DFT-r2SCAN gives ZrCoSi (Pnma) a Co magnetic moment of 0.84 μ_B.
DFT-r2SCAN predicts that tetragonal HfTi2GaC (P4/mmm) has a Hf magnetic moment of 0.05 μ_B, a Ti magnetic moment of 0.24 μ_B, a Ga magnetic moment of -0.03 μ_B and a C magnetic moment of -0.03 μ_B.